* (CH₃)₃CNH₂* → CH₃C(CH₂)(CH₃)NH₂* + H* on Rh(111) already carrying 7.9 × 10¹⁴ CO/cm², cell cross-section 1.01 nm^2: rev-vdW-DF2 transition-state C–H bond length for the bond being broken 1.59 Å, TS imaginary mode frequency with a frozen slab (absolute value) 911 cm⁻¹, net Bader charge of the adsorbate at the transition state 0.37 e, ΔZPE‡ (forward) -0.14 eV
* reaction Ru(dmbd)(CO)3* → Ru(CH3C(CH2)C(CH2)CH2)(CO)3* + H* on Ru(10-15) precovered with 5.9 O per nm², 1.69 nm² cell, dmbd: 2,3-dimethylbutadiene: rev-vdW-DF2 (remark: the barrier may be too high, as the path starts above the reactants' lowest state; the layer rearranges into a higher form than its reference, and a lower one may exist; the search may have missed a lower arrangement of the layer) transition-state C–H bond length for the bond being broken 1.59 Å, TS imaginary mode frequency with a frozen slab (absolute value) 947 cm⁻¹, net Bader charge of the adsorbate at the transition state -1.01 e, ΔZPE‡ (forward) -0.17 eV
* the reaction Ir(C2H4)2(Cp)* + O* → Ir(cyclo[CCHCHCHCH])(C2H4)2* + OH* on Ir(211): rev-vdW-DF2 (remark: the barrier may be too low, as DFT didn't follow the whole path; the barrier may be far too high, as the path may not begin at the reactant's lowest pose) transition-state C–H bond length for the bond being broken 1.59 Å, forming H-O bond distance at the TS 1.10 Å, TS imaginary mode frequency with a frozen slab (absolute value) 473 cm⁻¹, net Bader charge of the adsorbate at the transition state -0.82 e, ΔZPE‡ (forward) -0.15 eV
* splitting of chemisorbed CH₃CCH₂ into adsorbed CH₂CCH₂ and a hydrogen adatom on Al-terminated NiAl(100): rev-vdW-DF2 transition-state C–H bond length for the bond being broken 1.43 Å, TS imaginary mode frequency with a frozen slab (absolute value) 1089 cm⁻¹, net Bader charge of the adsorbate at the transition state -1.68 e, ΔZPE‡ (forward) -0.13 eV
* hydrogen transfer to the surface (N(CH₃)₂* → CH₃NCH₂* + H*) on θ-CuAl₂(001) with Al termination and an initial O adatom density of 13.7 nm⁻², cell cross-section 1.46 nm^2: rev-vdW-DF2 (remark: the layer has a lower arrangement that the search missed; the barrier may be too high, as the path starts above the reactants' lowest state; the surface itself rearranges; counts from the reactant's rearranged layer; the top may be too high, as its layer is in a higher form than the reactant's; may include a further rebuilding of the surface) transition-state C–H bond length for the bond being broken 1.66 Å, TS imaginary mode frequency with a frozen slab (absolute value) 253 cm⁻¹, net Bader charge of the adsorbate at the transition state -0.76 e, ΔZPE‡ (forward) -0.15 eV
* reaction Co(acac)2* → Co(CH3C(O)CHC(CH2)O)(acac)* + H* on Si-terminated CoSi2(111) precovered with 4.0 CH3 per nm², 1.49 nm² cell, acac: acetylacetonate: rev-vdW-DF2 (remark: the surface itself rearranges) transition-state C–H bond length for the bond being broken 1.54 Å, TS imaginary mode frequency with a frozen slab (absolute value) 833 cm⁻¹, net Bader charge of the adsorbate at the transition state -1.46 e, ΔZPE‡ (forward) -0.15 eV
* reaction Mo(C6H6)(CO)3* → Mo(cyclo[CCHCHCHCHCH])(CO)3* + H* on Mo(110) precovered with 11.4 H per nm², cell cross-section 1.75 nm^2: rev-vdW-DF2 (remark: the barrier may be too high, as the path starts above the reactants' lowest state) transition-state C–H bond length for the bond being broken 1.70 Å, TS imaginary mode frequency with a frozen slab (absolute value) 952 cm⁻¹, net Bader charge of the adsorbate at the transition state -2.19 e, ΔZPE‡ (forward) -0.23 eV
* hydrogen loss from adsorbed CH₃C(CH₂)CH₃ (CH₃C(CH₂)CH₃* → CH₃C(CH)CH₃* + H*) on the Mo/Si-terminated (110) slab of tetragonal MoSi₂: rev-vdW-DF2 transition-state C–H bond length for the bond being broken 1.75 Å, TS imaginary mode frequency with a frozen slab (absolute value) 812 cm⁻¹, net Bader charge of the adsorbate at the transition state -1.54 e, ΔZPE‡ (forward) -0.14 eV